Simulation summary

We ran SevenNet-l3i5+D3(BJ) (machine-learned potential) on ordered TlGaSe1.5Te0.5 in R3m and found that its incompressibility is 26 GPa. We ran DFT (PBEsol) on Ru3Al5 in P2/m and found that its incompressibility is 123 GPa. We ran SevenNet-0 (machine-learned potential) on K2TiRuC6 in Fm-3m and found that its incompressibility is 126 GPa. We ran DFT (r2SCAN) on Lu2Si2O7 in C2/m and found that its incompressibility is 158 GPa. We ran DFT (PBEsol) on SrY2Se4 in Fd-3m and found that its incompressibility is 49 GPa. We ran BEEF-vdW on GaAl3P3N in Amm2 and found that its incompressibility is 87 GPa. When Ti4MoAl3 in I4/mmm is calculated with PET-OMat-S (machine-learned potential), the incompressibility is 126 GPa. We ran DFT (PBEsol) on CuYO2 in C2/m and found that its incompressibility is 127 GPa. We ran PET-OMat-S (machine-learned potential) on CuTaGe in I4/mmm and found that its incompressibility is 171 GPa. When LiLa2AgO2Se2 in P-4m2 is calculated with DFT (PBEsol), the incompressibility is 71 GPa. We ran MACE-MPA-0+D3(BJ) (machine-learned potential) on Ba3Sr3S2Se4 in Cm and found that its incompressibility is 43 GPa. When Zr4Se3S5 in Cm is calculated with rVV10, the incompressibility is 36 GPa. We ran DFT (PBEsol) on LaCuSb in I41md and found that its incompressibility is 83 GPa. We ran hybrid DFT (HSE06) on TaAlC2 in P4/mmm and found that its incompressibility is 282 GPa. When Y3Sb2Te in P-3m1 is calculated with SevenNet-0 (machine-learned potential), the incompressibility is 59 GPa. We ran optPBE-vdW on Ag2SnSTe2 in Cmc2_1 and found that its incompressibility is 37 GPa.